A15 Ta₃Au, +0.75% biaxial strain parallel to (001) | PBEsol | density of states within about 0.2 eV of the Fermi level 1.403 states/eV per atom | energy relative to the unstrained cell 2.816 meV/atom | mean in-plane stress, positive in tension 3.465 GPa